First-principles data

We ran PET-OMAD-S (machine-learned potential) on La2MgGeO6 (space group R-3, #148) (pressure: 20 GPa) and found that its minimum optical phonon frequency ω_min at the Γ point (imaginary modes negative) is 108.4 cm-1.
We ran MACE-MPA-0 (machine-learned potential) on Nb3Ta4 (space group I4/mmm, #139) and found that its minimum optical phonon frequency ω_min at the Γ point (imaginary modes negative) is 38.90 cm-1.
We ran GGA-PBEsol on HfMgN2 (space group I41/amd, #141) and found that its E_f is -1.6 eV per atom.
We ran rVV10 on ZrSn2S4Se2 (space group P3m1) (+1.5% uniaxial strain along [11-20]) (remark: without LO-TO splitting) and found that its top zone-centre optical mode is 317 cm-1.
When IrZn3 (space group I4/mmm, #139) is calculated with MS2, the volume is 13 A^3/atom.
When HgNaKF6 (space group P312, #149) is calculated with GGA-PBEsol (remark: doubtful: differences from other cells or methods may come from unequal k-meshes, smearings or other settings), the Voigt–Reuss–Hill shear modulus is 6.86 GPa, the Young's modulus (Voigt–Reuss–Hill average) is 18.51 GPa, the single-crystal elastic constant C11 is 33.95 GPa, the single-crystal elastic constant C12 is 24.21 GPa and the single-crystal elastic constant C44 is 11.23 GPa.
We ran MACE-MPA-0 (machine-learned potential) on antiperovskite AgMn3N (space group Pm-3m, #221) (remark: not the ground state) and found that its minimum optical phonon frequency ω_min at the Γ point (imaginary modes negative) is 147.2 cm-1.
We ran r²SCAN+SOC on B4Al2PSb5 (space group P3m1, #156) and found that its volume is 20 A^3/atom.
We ran PET-OMat-S+D3(BJ) (machine-learned potential) on GaZn2AgSe4 (space group I-42m, #121) (+2.4% strain applied along the [110] axis) and found that its E_strained − E_unstrained is 2.589 meV per atom and its uniaxial stress σ (positive in tension) is 1.452 GPa.
We ran r²SCAN on TaVGe4 (space group C2/m, #12) and found that its ⟨d_NN⟩ (Ta site, 10-fold coordination) is 2.760 Å.
We ran r²SCAN+D3(BJ)-ATM on ordered ScGa0.5Al1.5P3 (space group P31m, #157) and found that its average electron effective mass is 1.36 m₀.
We ran PET-OMAD-S (machine-learned potential) on PdKLiH2 (space group I4mm, #107) and found that its volume is 16 A^3/atom.
When Hf2InGa (space group P4/mmm) is calculated with HSE, the volume is 20 A^3/atom.
When RhLaLiSb (space group F-43m, #216) is calculated with DFT-LDA, the average electron effective mass is 0.43 m₀.
We ran r²SCAN on Pt3Zn (space group I4/mmm) (on the lattice of Ir3Zn) and found that its mean NN distance is 2.698 Å and its ⟨d_NN⟩ (Pt site, 12-fold coordination) is 2.704 Å.
When ordered Zn0.5Cd0.5O (space group P4/mmm, #123) (+3.6% strain applied along the [001] axis) is calculated with GGA-PBEsol, the minimum optical phonon frequency ω_min at the Γ point (imaginary modes negative) is -172.1 cm-1.